{"formula": "Ge-site-doped SiGe (F-43m) with 3.7×10²⁰ Al atoms per cm³ (1.56% of that sublattice)", "case": "ordered alloy, periodic array of neutral dopants, at the undoped r2SCAN lattice, no spin-orbit coupling", "xc": "LAK on r2SCAN geometries", "remark": "not checked against measurements", "Ec(L) − E_CBM in the undoped host [eV]": 0.451, "conduction valley shift (EL − Ec)_doped − (EL − Ec)_undoped [eV]": 0.001}
{"formula": "aqueous-phase Si–H hydrolysis by H2O in the SiH₂(SiH₃)-H cluster model of Si", "case": "3 further explicit waters, in pure water, an alternative to the lowest path found, associative path", "xc": "DLPNO-CCSD(T)/CBS//B3LYP-D4 plus ωB97M-V/SMD solvation", "remark": "this method missed its lab check", "ΔG‡ at 25 °C (maximum rise in G from the reactants or any prior minimum) [kJ mol⁻¹]": 145.5}
{"formula": "SiO₂ (amorphous, 4.1 surface OH per nm²)", "case": "surface O atom (bonded to Si, and to S of the adsorbate; 2.3 Å below the adsorbate-free surface's top heavy atom) beside adsorbed atomic S, coverage 0.69 per nm²", "xc": "r2SCAN ΔSCF on r2SCAN+rVV10 geometries", "remark": "its lab check passed, but had no case like this; one small patch, and a learned potential made the glass; the surface is metastable, as it has a lower form; a bond of the surface opens", "EB(O 1s) (adsorbate-free surface E_vac = 0, calibrated to one experimental line) [eV]": 538.47, "O 1s BE shift from the substrate signal [eV]": 0.27, "O 1s core-level shift excluding final-state screening, relative to the same line of the substrate [eV]": 0.78, "O 1s core-level shift from the substrate line (final-state part only) [eV]": -0.51}
{"formula": "wurtzite OZn", "case": "Cu_Zn-Hᵢ, charge +1, Cs symmetry, local vibrational mode: the 2nd highest of 4, a bend or wag of H across its bond to O", "xc": "HSE06 at r2SCAN's lattice", "mode frequency (harmonic) [1/cm]": 699}
{"formula": "Ru(CO)₃···CH₄ precursor complex on the gas-phase oxidative-addition pathway to RuH(CH₃)(CO)₃", "case": "singlet", "xc": "ωB97X-D3(BJ)", "scissile C–H bond distance [Å]": 1.13, "Mayer bond order of the C–H bond broken in the reaction": 0.86, "separation of the ruthenium and carbon atoms between which the reaction forms a bond [Å]": 2.41, "MBO(Ru–C) for the bond formed during the reaction": 0.20, "separation of the ruthenium and hydrogen atoms between which the reaction forms a bond [Å]": 2.05, "MBO(Ru–H) for the bond formed during the reaction": 0.15}
{"formula": "amorphous indium zinc oxide with an atomic In:Zn ratio of 1:3", "case": "O atom (bonded to 2 In and 2 Zn at 1.96 to 2.31 Å), defect-free, quenched sample 1", "xc": "LAK on r2SCAN geometries", "remark": "such values missed their lab check; a learned potential made the glass", "¹⁷O quadrupole coupling constant (C_Q) [MHz]": -1.43}
{"formula": "freestanding (001)-oriented Hf₀.₅Zr₀.₅O₂ thin film 3 cation layers thick, cut from the ferroelectric orthorhombic Pca2_1 phase", "case": "polar axis c, Hf and Zr in alternate planes, with 2 H2O taken up on each face and 1 × (H⁺ taken off on the positive face and H⁺ added on the negative face) per 26 Å² cell", "xc": "one-shot HSE06 on r2SCAN+rVV10 orbitals and geometries", "remark": "not checked against measurements; sensitive to the arrangement of H; the k-mesh can miss a band edge", "electron affinity of the P+ face measured from the bulk EC [eV]": 1.07, "electron affinity of the P− face measured from the bulk EC [eV]": 0.61}
{"formula": "bare Ru(0001)", "case": "(1-ethyl-1,4-cyclohexadiene)(ethylbenzene)ruthenium adsorbed, 1.01 nm² cell", "xc": "optB88-vdW//r2SCAN+rVV10", "remark": "not checked against measurements; crowded by its periodic images; the adsorbed molecule has a nearly broken bond", "adsorption energy of the intact molecule, negative when bound [eV]": -2.79}
{"formula": "otherwise H-terminated Ge(001)-(2×1)", "case": "reaction SbH3(g) → SbH2* + H* (dissociative adsorption) at the two atoms of one dimer (bare Ge and bare Ge), 2.56 nm² cell", "xc": "rev-vdW-DF2//r2SCAN+rVV10", "remark": "not checked against measurements", "adsorption energy before reaction (negative if bound) [eV]": -0.62, "ΔE_rxn from the separated reactants to the product [eV]": -1.73}
{"formula": "a-InGaZnO₄ (cooling rate 270 K/ps)", "case": "O atom (bonded to 2 Ga and 1 Zn; 2.59 Å from the defect) at interstitial H (charge +1; as a hydroxyl; nearest metals Ga at 2.6 Å, Zn at 2.7 Å, In at 2.7 Å, In at 3.0 Å and In at 3.0 Å)", "xc": "LAK on r2SCAN geometries", "remark": "such values missed their lab check; a learned potential made the glass; includes a lasting rearrangement of the glass", "¹⁷O quadrupole coupling constant (C_Q) [MHz]": 4.61}
{"formula": "the first intermediate in the aqueous cleavage of the Ge-Si bond of GeH(SiH3)(OH)-SiH3 (a cluster model of SiGe) by OH⁻", "case": "3 further explicit waters, etchant at 1 mol/L, associative path; at this point: adduct", "xc": "B3LYP-D4/C-PCM", "d(Ge–Si) for the bond to the leaving group [Å]": 2.390}
{"formula": "first TS in the aqueous-phase, H₂SO₄-promoted hydrolysis of the Si-O bond of SiO₂ modeled as the cluster Si(OSiH₃)₂F-OSiH₃", "case": "3 further explicit waters, etchant at 1 mol/L, its parts already together, associative path; at this point: Si-O forms", "xc": "ωB97M-V/SMD//B3LYP-D4", "Wiberg bond index of the Si–O bond to the leaving group": 0.74, "intrinsic atomic orbital partial charge on the central silicon atom [e]": 1.94, "IAO charge q(O) of the leaving atom [e]": -1.01, "bond order (Wiberg) of the nascent Si–O bond": 0.24}
{"formula": "monoclinic ZrO2", "sg": "P21/c", "case": "Ru on Zr's site, net spin 1 μB at charge -1 and 0 μB at charge -2", "xc": "DD-r2SCAN + one-dimensional multiphonon theory with HSE06 coupling", "remark": "depends on where the coupling is taken; such values missed their lab check badly, and real capture can be far faster", "electron capture cross-section σn at 300 K via direct multiphonon emission, defect charge q = -1 before capture [cm²]": 1.6e-21}
{"formula": "hexagonal La₂O₃ with a bare (0001) surface", "case": "surface O atom (bonded to 5 La; 2.0 Å below the adsorbate-free surface's top heavy atom) beside the adsorbed product of the step HfCl4 → HfCl3* + Cl*, coverage 0.83 per nm²", "xc": "PBEsol ΔSCF on r2SCAN+rVV10 geometries", "remark": "its lab check passed, but had no case like this; the product may have lower forms; a little less sure, as it converged slowly", "EB(O 1s) (adsorbate-free surface E_vac = 0, calibrated to one experimental line) [eV]": 533.22}
{"formula": "normal spinel Al₂MgO₄", "case": "In_Al defect", "xc": "r2SCAN with HSE06 band edges", "remark": "may be too deep; the host's gap may be too narrow", "transition level ε(0/2-) measured from the VBM [eV]": 6.75, "transition level ε(0/2-) measured down from the CBM [eV]": 0.43}
{"formula": "gas-phase reaction BH3 + H2S → BH2(SH) + H2", "xc": "r2SCAN-D4//PBE0-D3(BJ)", "remark": "not checked against measurements; the barrier from the reactants' complex may be much higher", "one-step enthalpic barrier at 298 K, measured from the isolated reactants [kJ mol⁻¹]": -15.1}